Computed values

1. bare Cu(111), reaction Al(iBu)3 → C12H26Al* + H* (by C-H scission; Al(iBu)3 = triisobutylaluminium) at a full inhibitor layer of aniline (bound by aniline → C6H6N* + ½ H2; 5.4 per nm²), 1.48 nm² cell, gas at 10 Pa: transition-state theory on rev-vdW-DF2//r2SCAN+rVV10 (remark: not checked against measurements; a surface atom is drawn up, over an unknown barrier; an unconfirmed saddle; other bonds change too; with estimated vibrations) base-10 logarithm of the reverse rate coefficient in s⁻¹ at 250 °C 6.4
2. NH₂/H-terminated Si(100)-(2×1) (one of each per dimer, all NH₂ on the same side of the dimer row), reaction N-H* + Hf(MeCp)2Me(OMe) → N-Hf(MeCp)2(OMe)* + CH4 (Hf(MeCp)2Me(OMe) = methoxo(methyl)bis(methylcyclopentadienyl)hafnium), in-plane cell area 1.18 nm², pressure of the gas 10 Pa: transition-state theory on optB88-vdW//r2SCAN+rVV10 (remark: r2SCAN+rVV10 missed its lab check on sticking probabilities) base-10 logarithm of the reverse rate coefficient in s⁻¹ at 250 °C -8.1, base-10 logarithm of the reactive sticking coefficient, 250 °C -9.1
3. pristine Mo(110), reaction C8H17S* + H2 → OctSH + H* at a full inhibitor layer of 1-octanethiol (bound by OctSH → C8H17S* + ½ H2; 5.9 per nm²), in-plane cell area 1.54 nm², pressure of the gas 10 Pa: transition-state theory on r2SCAN+rVV10 (remark: this method missed its lab check on layers' densities and losses; a higher saddle may lie on the way) base-10 logarithm of the reverse rate coefficient in s⁻¹ at 250 °C 9.5, base-10 logarithm of the reactive sticking coefficient, 250 °C -21.9
4. hydroxylated h-La₂O₃(0001) with 10.0 OH nm⁻², reaction [C6H6N]* + MoCl5 → Cl* + [C6H6N]MoCl4 at a full inhibitor layer of aniline (bound by aniline + OH* → C6H6N* + H2O; 3.3 per nm²), in-plane cell area 1.20 nm², pressure of the gas 10 Pa: transition-state theory on HSE06-D3(BJ)//r2SCAN+rVV10 (remark: not checked against measurements; from a constrained structure, not a true saddle; its electronic state is in doubt; other bonds change too; the constraint may raise the top; the slab has a lower form; the surface has many forms, and lower ones may exist; with estimated vibrations) base-10 logarithm of the reverse rate coefficient in s⁻¹ at 400 °C -4.9
5. OH-terminated amorphous HfO₂ (6.7 OH nm⁻²), reaction [C2H5O]* + Hf(NEtMe)4 → NEtMe* + [C2H5O]Hf(NEtMe)3 (Hf(NEtMe)4 = tetrakis(ethylmethylamido)hafnium) at a full inhibitor layer of ethanol (bound by EtOH + OH* → C2H5O* + H2O; 5.9 per nm²), in-plane cell area 1.19 nm², pressure of the gas 10 Pa: transition-state theory on ωB97M-V//r2SCAN+rVV10 (remark: not checked against measurements; from a constrained structure, not a true saddle; one patch of a glass that a learned potential made; with estimated vibrations) base-10 logarithm of the reverse rate coefficient in s⁻¹ at 250 °C -6.3, base-10 logarithm of the reactive sticking coefficient, 250 °C -27.2
6. pristine Ru(0001), reaction C3H4F3S* → C3H4F3* + S* at a full inhibitor layer of CF3C2H4SH (bound by CF3C2H4SH → C3H4SF3* + ½ H2; 5.7 per nm²), 1.57 nm² periodic slab model: transition-state theory on optB88-vdW//r2SCAN+rVV10 (remark: r2SCAN+rVV10 missed its lab check on layers' densities and losses; the products may lie far above their lowest places; with estimated vibrations) base-10 logarithm of the reverse rate coefficient in s⁻¹ at 250 °C 8.5
7. clean C54-TiSi₂(001), reaction Hf(NMe2)4 → C8H23HfN4* + H* (by C-H scission; Hf(NMe2)4 = tetrakis(dimethylamido)hafnium) at a full inhibitor layer of butanethiol (bound by BuSH → C4H9S* + H*; 5.1 per nm²), in-plane cell area 1.57 nm², pressure of the gas 10 Pa: transition-state theory on r2SCAN+rVV10 (remark: not checked against measurements; a higher saddle may lie on the way; a product has no bond to the surface, and might desorb; an unconfirmed saddle; the slab has a lower form; with estimated vibrations) base-10 logarithm of the reverse rate coefficient in s⁻¹ at 250 °C 0.2
8. bare W(110), reaction ZrCp(NMe2)3 → C11H22N3Zr* + H* (by C-H scission; ZrCp(NMe2)3 = (cyclopentadienyl)tris(dimethylamido)zirconium) at a full inhibitor layer of (dimethylamino)trimethylsilane (bound by SiMe3(NMe2) → SiC5H14N* + ½ H2; 2.0 per nm²), 1.48 nm² cell, gas at 10 Pa: transition-state theory on r2SCAN+rVV10 (remark: not checked against measurements; a product has no bond to the surface, and might desorb; with estimated vibrations) base-10 logarithm of the reverse rate coefficient in s⁻¹ at 250 °C 7.0
9. TiN(100) (clean surface), reaction [C4H9S]* + Si2Cl6 → Cl* + [C4H9S]Si(SiCl3)Cl2 at a full inhibitor layer of butanethiol (bound by BuSH → C4H9S* + ½ H2; 5.6 per nm²), less one molecule per cell,, in-plane cell area 1.78 nm², pressure of the gas 10 Pa: transition-state theory on r2SCAN+rVV10 (remark: not checked against measurements; other bonds change too; the reference layer relaxed to a lower form; with estimated vibrations) base-10 logarithm of the reverse rate coefficient in s⁻¹ at 400 °C 0.9
10. Co native oxide surface model: wurtzite CoO(0001), 5.7 OH/nm², all bridging, reaction O-H* + Ru(tmm)(CO)3 → O-Ru(CO)3(tmm·H)* (Ru(tmm)(CO)3 = tricarbonyl(trimethylenemethane)ruthenium) at a full inhibitor layer of butanethiol (bound by BuSH + OH* → C4H9S* + H2O; 5.7 per nm²), less one molecule per cell,, in-plane cell area 1.40 nm², pressure of the gas 10 Pa: transition-state theory on optB88-vdW//r2SCAN+rVV10 (remark: not checked against measurements; a higher saddle may lie on the way; from a constrained structure, not a true saddle; other bonds change too; this method nearly closes the oxide's gap; with estimated vibrations) base-10 logarithm of the reverse rate coefficient in s⁻¹ at 250 °C -2.0
11. OH-terminated amorphous Al₂O₃ (7.2 OH nm⁻²), reaction WF6 → WF5* + F* at a full inhibitor layer of bis(dimethylamino)dimethylsilane (bound by SiMe2(NMe2)2 + H* → SiC4H12N* + C2H7N; 1.8 per nm²), in-plane cell area 1.11 nm², pressure of the gas 10 Pa: transition-state theory on rev-vdW-DF2//r2SCAN+rVV10 (remark: not checked against measurements; a product has no bond to the surface, and might desorb; a surface atom is drawn up, over an unknown barrier; from a constrained structure, not a true saddle; one patch of a glass that a learned potential made; other bonds change too; the slab has a lower form; the top may be a constrained point on the way into the layer; with estimated vibrations) base-10 logarithm of the reverse rate coefficient in s⁻¹ at 400 °C -2.2
12. GaN(0001) with 75% of the surface Ga atoms bearing OH and 25% bearing H₂O, reaction O-H* + MoF6 → O-MoF5* + HF, in-plane cell area 1.05 nm², pressure of the gas 10 Pa: transition-state theory on optB88-vdW//r2SCAN+rVV10 (remark: r2SCAN+rVV10 missed its lab check on sticking probabilities; a higher saddle may lie on the way; the polar slab has an unscreened field; the slab has a lower form) base-10 logarithm of the reverse rate coefficient in s⁻¹ at 250 °C 9.6, base-10 logarithm of the reactive sticking coefficient, 250 °C 0.0
13. bare cubic TaN(100), distorted, reaction Ta(NMe2)5 → Ta(NMe2)4* + NMe2* (Ta(NMe2)5 = pentakis(dimethylamido)tantalum) at a full inhibitor layer of acetic acid (bound by AcOH → C2H3O2* + ½ H2; 5.2 per nm²), less one molecule per cell,, 1.54 nm² cell, gas at 10 Pa: transition-state theory on r2SCAN+rVV10 (remark: not checked against measurements; a product has no bond to the surface, and might desorb; from a constrained structure, not a true saddle; its electronic state is in doubt; the ideal slab's distortion is peculiar to this cell; with estimated vibrations) base-10 logarithm of the reverse rate coefficient in s⁻¹ at 250 °C -0.6
14. Si0.5Ge0.5(100)-(2×1), with one H on each dimer atom, reaction Ge-H* + MoOCl4 → Ge-MoOCl3* + HCl, 1.22 nm² cell, gas at 10 Pa: transition-state theory on HSE06-D3(BJ)//r2SCAN+rVV10 (remark: r2SCAN+rVV10 missed its lab check on sticking probabilities; its electronic state is in doubt; one random arrangement of the alloy; with estimated vibrations) base-10 logarithm of the reverse rate coefficient in s⁻¹ at 250 °C 4.8, base-10 logarithm of the reactive sticking coefficient, 250 °C -3.4
15. amorphous SiO2 with 4.1 OH per nm², carrying the product of O-H* + Ru(cymene)(chd) → O-Ru(cymene)(chd·H)*, reaction Ru(cymene)(chd·H)* + H2 → Ru(chd·H)(H2)* + cymene (with further changes of bonds), 1.45 nm² cell, gas at 10 Pa: transition-state theory on rev-vdW-DF2//r2SCAN+rVV10 (remark: not checked against measurements; a lower path may exist; one patch of a glass that a learned potential made; other bonds change too; the precursor's own reaction is doubtful; the saddle covers only part of the step; the slab has a lower form; with estimated vibrations) base-10 logarithm of the reverse rate coefficient in s⁻¹ at 250 °C 8.6
16. hydroxylated monoclinic ZrO2(-111), with 4.5 bridging OH per nm², carrying the product of Ru(C6H6)(chd) → Ru(C6H6)* + chd, reaction Ru(C6H6)* + H2 → RuH(C6H6·H)*, in-plane cell area 1.33 nm², pressure of the gas 10 Pa: transition-state theory on r2SCAN+rVV10 (remark: not checked against measurements; a lower path may exist; the path runs on past a lower product; with estimated vibrations) base-10 logarithm of the reverse rate coefficient in s⁻¹ at 250 °C 10.0